| Crystal | Space group | Case | Functional | Result |
|---|---|---|---|---|
| AgCoO<sub>2</sub> | R-3m | [0001]–[11-20] shear strain: +3% | GGA-PBEsol | mean distance to the nearest neighbour 1.949 Å; shortest distance from Ag to its first shell of neighbours 2.116 Å; longest distance from Ag to its first shell of neighbours 2.116 Å |
| ordered InTe<sub>0.5</sub>Se<sub>0.25</sub>S<sub>0.25</sub> | P3m1 | +1% strain along the [11-20] axis, no transverse cell relaxation | PBE+D3(BJ) | mean distance to the nearest neighbour 2.718 Å; shortest distance from Te to its first shell of neighbours 2.813 Å; longest distance from Te to its first shell of neighbours 2.819 Å |
| BaFe<sub>2</sub>SnO<sub>6</sub> | R3 | in the BaFe<sub>2</sub>TiO<sub>6</sub> lattice | GGA-PBEsol | mean distance to the nearest neighbour 1.997 Å; mean distance from the Sn site to its 6 nearest neighbours 2.093 Å |
| NbW<sub>2</sub>S<sub>6</sub> | - | two-dimensional crystal, biaxially strained in plane by +1% | GGA-PBEsol | mean distance to the nearest neighbour 2.409 Å; height between the outermost atoms 3.106 Å; shortest distance from W to its first shell of neighbours 2.401 Å; longest distance from W to its first shell of neighbours 2.412 Å |
| Au2Pd2SnSb | Pmm2 | on the lattice of Au2In2SnSb | GGA-PBEsol | mean distance to the nearest neighbour 2.753 Å; mean distance from the Pd site to its 4 nearest neighbours 2.779 Å |
| Sr2RuSnO6 | I4/m | +1.6% biaxial strain in the (001) plane, other dimensions held | GGA-PBEsol | mean distance to the nearest neighbour 2.125 Å; shortest distance from Sn to its first shell of neighbours 2.078 Å; longest distance from Sn to its first shell of neighbours 2.084 Å |
| NaAuS2 | Fdd2 | on the lattice of NaBiS2 | GGA-PBEsol | mean distance to the nearest neighbour 2.484 Å; mean distance from the Au site to its 6 nearest neighbours 2.695 Å |
| NaAgO<sub>4</sub> | P2/m | in the NaLiO<sub>4</sub> lattice | GGA-PBEsol | mean distance to the nearest neighbour 1.629 Å; mean distance from the Ag site to its 6 nearest neighbours 2.155 Å |
| Pb<sub>3</sub>GeSn<sub>2</sub> | Imm2 | [100]–[010] shear strain: +4.5% | GGA-PBE | mean distance to the nearest neighbour 2.870 Å; shortest distance from Ge to its first shell of neighbours 2.768 Å; longest distance from Ge to its first shell of neighbours 2.837 Å |
| SnGe3S4 | Pm | on the lattice of SnGe3Se4 | rev-vdW-DF2 | mean distance to the nearest neighbour 2.476 Å; mean distance from the S site to its 3 nearest neighbours 2.551 Å |
| Ag<sub>5</sub>NiSn<sub>2</sub> | Pmm2 | +2.4% strain along the [001] axis, no transverse cell relaxation | LDA | mean distance to the nearest neighbour 2.767 Å; shortest distance from Sn to its first shell of neighbours 2.686 Å; longest distance from Sn to its first shell of neighbours 3.090 Å |
| LiBeAs | P4/nmm | +2% strain along the [100] axis, no transverse cell relaxation | LDA | mean distance to the nearest neighbour 2.396 Å; shortest distance from As to its first shell of neighbours 2.294 Å; longest distance from As to its first shell of neighbours 2.323 Å |